amorphous In-Ga-Zn oxide (In:Ga:Zn = 3:1:1), In atom (bonded to 6 O; 3.24 Å from the defect) at an O vacancy holding one H (charge -1; as H on metal; the missing O was bonded to 3 In; nearest metals In at 1.8 Å, In at 1.9 Å, In at 2.1 Å, Ga at 3.5 Å and In at 3.7 Å)
functional: HSE06 on r2SCAN geometries
remark: such values missed their lab check, which had only other elements; a learned potential made the glass; it may ionize in a larger cell; metals trap two of the electrons, and in HSE06 such forms are almost never as stable as charge +1
¹¹⁵In C_Q: -173 MHz

low-density non-crystalline InGaZnO4 (mass density 5.53 g/cm³), In atom (bonded to 6 O at 2.16 to 2.32 Å), defect-free, quenched sample 2
functional: r2SCAN with semicore states
remark: such values missed their lab check, which had only other elements; a learned potential made the glass
¹¹⁵In C_Q: 131 MHz